- the reaction Cu(P(CH3)3)(acac)* → Cu(P(CH3)3)* + acac* on Al-terminated θ-CuAl2(001) precovered with 10.9 Al per nm², 1.83 nm² cell, acac: acetylacetonate: rev-vdW-DF2 (remark: this method missed its lab check on clean surfaces' barriers; the saddle has no imaginary mode on a rigid slab; an earlier saddle may be higher) apparent activation energy relative to the gas-phase reactant -3.03 eV
- elementary step SiH4* → SiH3* + H* on NiSi2(111) (Si termination) with CH2CHCH2 pre-adsorbed at 5.2 per nm², cell cross-section 1.15 nm^2: r2SCAN+rVV10//rev-vdW-DF2 (remark: the same calculation in rev-vdW-DF2 missed its lab check on clean surfaces' barriers; the layer has a lower arrangement that the search missed; the surface itself rearranges; the search may have missed a lower arrangement of the layer) apparent activation energy relative to the gas-phase reactant 1.15 eV